Within DFT-HSE06, a pair made of a substitutional Sb dopant and a substitutional Zn dopant in Si (charge 0, spin 1/2, about Cs symmetry, nucleus: Si with 4 Si at 2.36 to 2.37 Å, 2.36 Å from the atom with the most spin, mean of 2 alike) (remark: probably depends on the cell's size; the isotropic part lacks core polarization) is found to have a ²⁹Si A-tensor principal component of least magnitude of -0.46 MHz, a ²⁹Si principal hyperfine coupling constant (intermediate in magnitude) of -1.41 MHz and a ²⁹Si principal hyperfine coupling constant of largest magnitude of -15.7 MHz.